DFT results

formula	system	theory	remark	result
bromine-terminated silicon (111) with one Si-Br bond per top-layer atom	etch step (*Si)3SiBr + HF(g) → (*Si)3SiF + HBr(g) (HF replacing Br), simulation cell of 1.15 nm²	transition-state theory on HSE06-D3(BJ)//r²SCAN+rVV10 with a CCSD(T) cluster correction	r2SCAN+rVV10 missed its lab check on barriers; a higher saddle may lie on the way	log10 of the reaction rate per free site in s⁻¹ from the gas phase at 1 Torr and 25 °C -28.1; log10 of the reaction rate per free site in s⁻¹ from the gas phase at 1 Torr and 250 °C -15.0; log10 of the reaction rate per free site in s⁻¹ from the gas phase at 1 Torr and 600 °C -7.9; log10 k (k in s⁻¹, reaction from the adsorbed state, 25 °C) -21.7
hydroxylated α-cristobalite SiO$_{2}$(101) with 4.9 single silanols per nm²	reaction O-SiH3* + H2O2 → O-SiH2(OOH)* + H2 (co-reactant's ligand exchange; following O-H* + SiH3(NiPr2) → O-SiH3* + HNiPr2; the grafted Si is bonded to one O of the surface), A = 1.63 nm² per surface cell	transition-state theory on r²SCAN+rVV10	this method missed its lab check on barriers; a lower path may exist	log10 of the reaction rate per free site in s⁻¹ from the gas at 1 Torr and 100 °C -5.9; log10 of the reaction rate per free site in s⁻¹ from the gas at 1 Torr and 200 °C -4.7; log10 of the reaction rate per free site in s⁻¹ from the gas at 1 Torr and 300 °C -4.0; log10 of the reaction rate per free site in s⁻¹ from the gas at 1 Torr and 400 °C -3.4; log10 of the surface reaction rate constant in s⁻¹, starting from the adsorbed state, at 100 °C -3.4; log10 of the surface reaction rate constant in s⁻¹, starting from the adsorbed state, at 200 °C -0.4